At the hybrid DFT (HSE06) level, a KPbF₂Br(110) slab (Cmcm) (10.8 Å film) shows a surface energy γ of 0.2 J/m^2.

At the DFT (r2SCAN) level, a Sr₂Sb₂Te(100) slab (I4/mmm) (4.3 Å film) shows a surface energy γ of 0.3 J/m^2.

According to DFT (r2SCAN), the (101) surface of VNi (P4/nmm) (10.3 Å film) has a surface energy γ of 3.2 J/m^2.

At the hybrid DFT (HSE06) level, a Ti₂PtNiAl₂(11-20) slab (P-6m2) (4.3 Å film) (remark: doubtful: it includes the strain energy of another functional's geometry) shows a surface energy γ of 2.0 J/m^2.

According to DFT (r2SCAN), the (101) surface of Nb4VGe3 (I4/mcm) (11.2 Å film) has a surface energy γ of 2.1 J/m^2.

At the DFT-PBEsol level, an Y₃Al(111) slab (Pm-3m) (10.9 Å film) shows a surface energy γ of 1.1 J/m^2.

According to HISS, a SrAg₂Te₂(100) slab (I4/mmm) (4.2 Å film) (remark: doubtful: it includes the strain energy of another functional's geometry) has a surface energy γ of 0.4 J/m^2.

At the PET-OMat-S (machine-learned potential) level, a Pb₂Sn₂S₃Se(110) slab (P4mm) (5.9 Å film) shows a surface energy γ of 0.1 J/m^2.

According to hybrid DFT (HSE06), a ScAuCuGa(110) slab (F-43m) (4.5 Å film) (remark: doubtful: it includes the strain energy of another functional's geometry) has a surface energy γ of 1.2 J/m^2.

At the SevenNet-l3i5 (machine-learned potential) level, a Mg₃IrCu₂(10-10) slab (P-3m1) (11.4 Å film) shows a surface energy γ of 1.3 J/m^2.

According to hybrid DFT (HSE06), a MgZn₂S₃(100) slab (Cmc2₁) (11.6 Å film) has a surface energy γ of 0.4 J/m^2.

At the r²SCAN+D3(BJ) level, a ScIn₂AlN₄(100) slab (I-4) (7.2 Å film) shows a surface energy γ of 3.3 J/m^2.